According to r²SCAN+rVV10, AgSn4Se8 (space group R-3m, rhombohedral) has a second-order elastic constant C11 of 99.5 GPa, a second-order elastic constant C12 of 34.6 GPa, a second-order elastic constant C13 of 19.4 GPa, a second-order elastic constant C33 of 46.8 GPa, a second-order elastic constant C44 of 18.2 GPa and a second-order elastic constant C14 of -0.4 GPa.

At the r2SCAN level, CaRu2GaP (space group I4mm, tetragonal) shows a second-order elastic constant C11 of 219 GPa, a second-order elastic constant C12 of 66.9 GPa, a second-order elastic constant C13 of 82.3 GPa, a second-order elastic constant C33 of 143 GPa, a second-order elastic constant C44 of 50.9 GPa and a second-order elastic constant C66 of 93.8 GPa.

At the r2SCAN level, AlIrO4 (space group I41md) shows a second-order elastic constant C11 of 502 GPa, a second-order elastic constant C12 of 54.4 GPa, a second-order elastic constant C13 of 164 GPa, a second-order elastic constant C33 of 505 GPa, a second-order elastic constant C44 of 143 GPa and a second-order elastic constant C66 of 54.0 GPa.

At the r2SCAN level, Hf2PtCu (space group P21/m, monoclinic) shows a second-order elastic constant C46 of 3.2 GPa.

At the r2SCAN level, Sc7Rh2Se2 (space group Imm2, orthorhombic) shows a second-order elastic constant C44 of 35.7 GPa, a second-order elastic constant C55 of 49.3 GPa and a second-order elastic constant C66 of 53.3 GPa.

At the r²SCAN+rVV10 level, MnV2Te6 (space group C2/m, monoclinic) shows a second-order elastic constant C44 of 20.5 GPa, a second-order elastic constant C55 of 11.6 GPa, a second-order elastic constant C66 of 25.1 GPa, a second-order elastic constant C15 of 2.6 GPa, a second-order elastic constant C25 of 3.4 GPa and a second-order elastic constant C35 of 9.1 GPa.

According to r2SCAN, BaCo2P4 (space group I4/mmm, tetragonal) has a second-order elastic constant C11 of 197 GPa, a second-order elastic constant C12 of 72.6 GPa, a second-order elastic constant C13 of 62.6 GPa, a second-order elastic constant C33 of 196 GPa, a second-order elastic constant C44 of 78.9 GPa and a second-order elastic constant C66 of 51.1 GPa.

At the r2SCAN level, Y2Mn2Si2C (space group C2/m) shows a second-order elastic constant C44 of 99.2 GPa, a second-order elastic constant C55 of 77.9 GPa, a second-order elastic constant C66 of 73.3 GPa, a second-order elastic constant C15 of 13.8 GPa, a second-order elastic constant C25 of 3.4 GPa and a second-order elastic constant C35 of -16.0 GPa.

At the r²SCAN+U level, NiCrO3 (space group P-1, triclinic) shows a second-order elastic constant C45 of 2.5 GPa, a second-order elastic constant C46 of -6.5 GPa and a second-order elastic constant C56 of 2.6 GPa.

At the r2SCAN level, V3Sb2S6 (space group P63/mcm, hexagonal) shows a second-order elastic constant C11 of 113 GPa, a second-order elastic constant C12 of 20.2 GPa, a second-order elastic constant C13 of 15.5 GPa, a second-order elastic constant C33 of 166 GPa and a second-order elastic constant C44 of 10.8 GPa.

According to r2SCAN, Ti5Ru4Ga (space group P4/mmm, tetragonal) has a second-order elastic constant C11 of 375 GPa, a second-order elastic constant C12 of 113 GPa, a second-order elastic constant C13 of 142 GPa, a second-order elastic constant C33 of 277 GPa, a second-order elastic constant C44 of 97.6 GPa and a second-order elastic constant C66 of 97.7 GPa.

At the r2SCAN level, ScIr5Al4 (space group P4/mmm) shows a second-order elastic constant C11 of 417 GPa, a second-order elastic constant C12 of 113 GPa, a second-order elastic constant C13 of 178 GPa, a second-order elastic constant C33 of 290 GPa, a second-order elastic constant C44 of 121 GPa and a second-order elastic constant C66 of 121 GPa.

According to r2SCAN, AgPtTeO6 (space group C2/c, monoclinic) has a second-order elastic constant C11 of 252 GPa, a second-order elastic constant C12 of 128 GPa, a second-order elastic constant C13 of 67.1 GPa, a second-order elastic constant C22 of 279 GPa, a second-order elastic constant C23 of 65.6 GPa and a second-order elastic constant C33 of 112 GPa.

According to r2SCAN, V3Ru4Si (space group R-3m) has a second-order elastic constant C11 of 432 GPa, a second-order elastic constant C12 of 187 GPa, a second-order elastic constant C13 of 177 GPa, a second-order elastic constant C33 of 449 GPa, a second-order elastic constant C44 of 119 GPa and a second-order elastic constant C14 of -10.0 GPa.

At the r2SCAN level, Y2AuGa3 (space group P3m1, trigonal) shows a second-order elastic constant C11 of 168 GPa, a second-order elastic constant C12 of 70.5 GPa, a second-order elastic constant C13 of 52.2 GPa, a second-order elastic constant C33 of 111 GPa, a second-order elastic constant C44 of 67.8 GPa and a second-order elastic constant C14 of -3.6 GPa.

At the r2SCAN level, Y2NiAg3 (space group Pmm2, orthorhombic) (remark: elastically unstable) shows a second-order elastic constant C11 of 84.1 GPa, a second-order elastic constant C12 of 49.5 GPa, a second-order elastic constant C13 of 49.2 GPa, a second-order elastic constant C22 of 116 GPa, a second-order elastic constant C23 of 98.7 GPa and a second-order elastic constant C33 of 120 GPa.

At the r2SCAN level, Pd3Pt2Zn3 (space group Immm, orthorhombic) shows a second-order elastic constant C44 of 60.8 GPa, a second-order elastic constant C55 of 84.7 GPa and a second-order elastic constant C66 of 83.6 GPa.

According to r2SCAN, AgBiGe2S6 (space group C2/c) has a second-order elastic constant C44 of 15.2 GPa, a second-order elastic constant C55 of 10.9 GPa, a second-order elastic constant C66 of 19.0 GPa, a second-order elastic constant C15 of 6.3 GPa, a second-order elastic constant C25 of 1.7 GPa and a second-order elastic constant C35 of 5.1 GPa.

According to r2SCAN, Sr2NiCuGe4 (space group Amm2, orthorhombic) has a second-order elastic constant C44 of 43.0 GPa, a second-order elastic constant C55 of 58.5 GPa and a second-order elastic constant C66 of 41.1 GPa.

According to r²SCAN+U, CaFe3O5 (space group Cmcm, orthorhombic) has a second-order elastic constant C44 of 71.8 GPa, a second-order elastic constant C55 of 79.9 GPa and a second-order elastic constant C66 of 83.2 GPa.

At the r²SCAN+U level, Zn2Cr5(PO4)6 (space group P-1, triclinic) shows a second-order elastic constant C44 of 83.2 GPa, a second-order elastic constant C55 of 56.2 GPa, a second-order elastic constant C66 of 59.9 GPa, a second-order elastic constant C14 of -14.2 GPa, a second-order elastic constant C15 of -12.8 GPa and a second-order elastic constant C16 of 1.0 GPa.

At the r2SCAN level, Ba4SrIn (space group P4/mmm, tetragonal) shows a second-order elastic constant C11 of 22.6 GPa, a second-order elastic constant C12 of 5.1 GPa, a second-order elastic constant C13 of 7.3 GPa, a second-order elastic constant C33 of 23.4 GPa, a second-order elastic constant C44 of 8.3 GPa and a second-order elastic constant C66 of 6.6 GPa.

At the r2SCAN level, Na2LiP3O9·4H2O (space group P-1, triclinic) shows a second-order elastic constant C44 of 12.3 GPa, a second-order elastic constant C55 of 17.1 GPa, a second-order elastic constant C66 of 16.2 GPa, a second-order elastic constant C14 of -2.2 GPa, a second-order elastic constant C15 of 3.7 GPa and a second-order elastic constant C16 of 0.2 GPa.

According to r2SCAN, LaNiZnAl (space group R3m, rhombohedral) has a second-order elastic constant C11 of 140 GPa, a second-order elastic constant C12 of 51.4 GPa, a second-order elastic constant C13 of 57.3 GPa, a second-order elastic constant C33 of 89.7 GPa, a second-order elastic constant C44 of 18.8 GPa and a second-order elastic constant C14 of -5.3 GPa.